Simulation summary

Formula & System & Method & Remark & Result \\
\hline
bare (100) face of TiN & reaction AlH3(NMe3) → AlH3* + NMe3* (AlH3(NMe3) = trihydrido(trimethylamine)aluminium) at a full inhibitor layer of aniline (bound by aniline → C6H6N* + ½ H2; 4.5 per nm²), 1.78 nm² supercell & rev-vdW-DF2//r²SCAN+rVV10 & not checked against measurements; a higher saddle may lie on the way; from a constrained structure, not a true saddle; its electronic state is in doubt; the inhibitors move aside, over an unknown barrier & E$_{a}$ from the adsorbed state 2.64 eV \\
clean Ru(0001) surface & reaction C5H7N2* + H2 → IMe + H* at a full inhibitor layer of 1,3-dimethylimidazol-2-ylidene (bound by IMe → C5H7N2* + ½ H2; 3.8 per nm²), 1.57 nm² supercell & RPBE//r²SCAN+rVV10 & r2SCAN+rVV10 missed its lab check on layers' densities and losses; a barrierless path may exist; the saddle may be that of another motion & E$_{a}$ from the adsorbed state 0.89 eV; energy of the transition state with respect to the separated reactants 0.90 eV; largest on-path barrier, referenced to a local minimum along the path 0.48 eV \\